Simulation summary

- monoclinic Si₆C₅Ge [Cm], at 4 GPa: PBE density of states within about 0.4 eV of the Fermi energy 0.088 states/eV per atom
- Nb3MoCo12 [P4/mmm], +2% biaxial strain in the (001) plane: rSCAN density of states within about 0.4 eV of the Fermi energy 0.974 states/eV per atom
- monoclinic tungsten molybdenum chromium nitride (WMo₆CrN₈) [Pm], (001) in-plane biaxial strain of +2%: revPBE density of states within about 0.4 eV of the Fermi energy 0.481 states/eV per atom
- monoclinic ordered W₀.₇₅Mo₀.₂₅S₀.₅Te₁.₅ [Pm], (001) in-plane biaxial strain of +2%: PBE+D3(BJ) density of states within about 0.4 eV of the Fermi energy 0.332 states/eV per atom, strain energy per atom 8.860 meV/atom, half-trace of the in-plane stress tensor (compression negative) 3.129 GPa
- orthorhombic hafnium nickel silicide (Hf₂Ni₃Si₄) [Cmce]: LAK density of states within about 0.4 eV of the Fermi energy 0.357 states/eV per atom
- monoclinic titanium vanadium oxide (TiVO₄) [P2₁/c]: PBE density of states within about 0.4 eV of the Fermi energy 0.424 states/eV per atom, near-EF spin polarization 90.00 %, maximum site-projected spin moment 0.750 μB, ΔE vs. Pmn21 order 8.474 meV/atom
- monoclinic In₃Al₃NSb₅ [Pm]: PBEsol density of states within about 0.4 eV of the Fermi energy 0.203 states/eV per atom
- orthorhombic dinickel germanide, (001) in-plane biaxial strain of -0.75%: PBE density of states within about 0.4 eV of the Fermi energy 0.493 states/eV per atom, strain energy per atom 1.092 meV/atom, half-trace of the in-plane stress tensor (compression negative) -1.755 GPa
- rhombohedral molybdenum iridium oxide (Mo₃IrO₈) [R3̄], -2.4% (0001) biaxial strain, out-of-plane dimension fixed: r²SCAN density of states within about 0.4 eV of the Fermi energy 0.217 states/eV per atom, near-EF spin polarization 76.74 %, maximum site-projected spin moment 1.024 μB
- hexagonal hafnium cobalt germanide (HfCo₆Ge₆) [P6/mmm]: PBEsol density of states within about 0.4 eV of the Fermi energy 0.700 states/eV per atom
- trigonal ordered VW₀.₅Mo₀.₅Te₄ [P3m1], (0001) in-plane biaxial strain of -0.5%: PBE density of states within about 0.4 eV of the Fermi energy 0.291 states/eV per atom, near-EF spin polarization -17.57 %, maximum site-projected spin moment 1.232 μB
- orthorhombic platinum nickel silicide (PtNi₃Si₄) [Pmc2₁], (001) in-plane biaxial strain of +3%: revTPSS density of states within about 0.4 eV of the Fermi energy 0.342 states/eV per atom
- γ′-Fe₄C, non-spin-polarized: SCAN density of states within about 0.4 eV of the Fermi energy 2.023 states/eV per atom
- hexagonal niobium tungsten molybdenum sulfide (NbWMo₂S₈) [P6̄m2]: LDA (remark: doubtful) density of states within about 0.4 eV of the Fermi energy 0.192 states/eV per atom
- Ti2NbW3Al10 [P4mm], +1.5% biaxial strain in the (110) plane: MS2 density of states within about 0.4 eV of the Fermi energy 0.491 states/eV per atom
- orthorhombic ordered PtGe₀.₅Si₀.₅ [Pmc2₁], -1.5% axial strain in the [010] direction: LDA density of states within about 0.4 eV of the Fermi energy 0.247 states/eV per atom, strain energy per atom 2.175 meV/atom, uniaxial stress (+ tensile, − compressive) -2.709 GPa